As measured, unstrained SiC (alpha, wurtzite, P63mc) has an electron mass of 0.6 m_e (300 K). Within r2SCAN, carborundum (P6$_{3}$/mmc, No. 194) (at the lattice parameters of GeC) is found to have a CBM effective mass of 0.17 m_e.

Ga6AlAs7 (R3m) (+3% uniaxial strain along [1-100]) was studied in PBEsol, where its CBM effective mass equals 0.03 m_e.

m-zirconium(IV) oxide (+1.5% uniaxial deformation along [010]) was studied in r2SCAN, where its CBM effective mass equals 1.29 m_e.

Within PW91, α-MgH2 (P42/mnm) (at 4 GPa) is found to have a CBM effective mass of 0.51 m_e.

Within PBEsol, Al8As7Sb (Pm) (+2.4% uniaxial strain along [010], other dimensions held) is found to have a CBM effective mass of 0.15 m_e.

Within revPBE, Mg1 Pb1 Se1 Te1 (P3m1, No. 156) is found to have a CBM effective mass of 0.36 m_e.

vacancy-ordered double perovskite cesium hexaiodoplatinate(IV) was studied in GLLB-SC, where its CBM effective mass equals 0.41 m_e.

Within PW91, Ge1 Pb1 S1 Se1 (Pmc2$_{1}$, No. 26) (-1.5% (010) biaxial strain) is found to have a CBM effective mass of 0.23 m_e.

F2 Lu1 O2 Y1 (R3m, No. 160) was studied in r2SCAN, where its CBM effective mass equals 1.36 m_e.

Within PBE+D3(BJ), ordered AlSe$_{0.5}$S$_{0.5}$ (R3m, No. 160) is found to have a CBM effective mass of 0.47 m_e.

ordered Ge$_{0.25}$Si$_{0.75}$O$_{2}$ (P2/m, No. 10) (+2% (001) biaxial strain) was studied in PBE, where its CBM effective mass equals 0.40 m_e.

Within PBE, strontium zinc tungstate (Fm$\bar{3}$m, No. 225) (under an applied pressure of 2 GPa) is found to have a CBM effective mass of 1.65 m_e.

ordered MoS$_{1.5}$Te$_{0.5}$ (P3m1, No. 156) (-1.5% (0001) biaxial strain) was studied in PBE+D3(BJ), where its CBM effective mass equals 0.55 m_e.

Ga2 In1 O6 Sc1 (R3, No. 146) (+0.75% (0001) biaxial strain) was studied in PBE, where its CBM effective mass equals 0.28 m_e.

Within PBE, a 2D sheet of ordered WSe$_{1.5}$S$_{0.5}$ is found to have a CBM effective mass of 0.36 m_e.

Within PBEsol, cubic tricesium antimonide (+1.2% uniaxial deformation along [110]) is found to have a CBM effective mass of 0.16 m_e.

Within r2SCAN+rVV10, GeTi3O8 (Immm) is found to have a CBM effective mass of 0.93 m_e.

Within r2SCAN, ordered NiCl$_{1.5}$Br$_{0.5}$ (C2/m, No. 12) (remark: doubtful) is found to have a CBM effective mass of 1.57 m_e.

A sheet of WSSe (+2% uniaxial strain along a shortest lattice vector) was studied in WC, where its CBM effective mass equals 0.29 m_e.

Within PBEsol, Al3 N7 Sc2 Y2 (Cm, No. 8) is found to have a CBM effective mass of 0.40 m_e.

Within PBEsol, Mg2 O6 Si1 Ti1 (R3, No. 146) (under uniaxial strain of -3.6% in the [0001] direction, other dimensions fixed) is found to have a CBM effective mass of 2.25 m_e.

Within PBE, Ga4NP3 (P-4m2) is found to have a CBM effective mass of 0.08 m_e.

Within PBE+U, pyrophanite (manganese metatitanate) (R$\bar{3}$, No. 148) (+2% uniaxial deformation along [0001]) (remark: doubtful) is found to have a CBM effective mass of 3.13 m_e.

Within PBEsol+D3, CuAu-I Ga$_{0.5}$Al$_{0.5}$As is found to have a CBM effective mass of 0.06 m_e.

Within PBE, Li2TaNbO6 (R-3) (+1% biaxial strain in the (0001) plane) is found to have a CBM effective mass of 0.63 m_e.

WMoO6 (P4/n) (-2.25% uniaxial strain along [100]) was studied in PBE (remark: doubtful: the result may have an error that comes from the set-up or the analysis), where its CBM effective mass equals 0.27 m_e.

Within PBE, ordered In$_{1.5}$Al$_{0.5}$O$_{3}$ (R3, No. 146) (+2.4% (0001) biaxial strain) is found to have a CBM effective mass of 0.17 m_e.

ordered W$_{0.5}$Mo$_{0.5}$Te$_{2}$ (P$\bar{3}$m1, No. 164) was studied in LDA, where its CBM effective mass equals 0.49 m_e.

Nb1 O5 Ta1 (P2$_{1}$/m, No. 11) (under +2.25% shear between [100] and [010]) was studied in PBEsol, where its CBM effective mass equals 0.56 m_e.

Within PBE+D3(BJ), Al1 Ga1 In1 N3 (P3m1, No. 156) is found to have a CBM effective mass of 0.15 m_e.

Cd1 Mg1 O3 Zn1 (P3m1, No. 156) (-3% (0001) biaxial strain) was studied in LDA (VWN), where its CBM effective mass equals 0.21 m_e.

Hf1 O8 Si2 Zr1 (I$\bar{4}$m2, No. 119) (+2.4% uniaxial deformation along [100]) was studied in r2SCAN, where its CBM effective mass equals 2.42 m_e.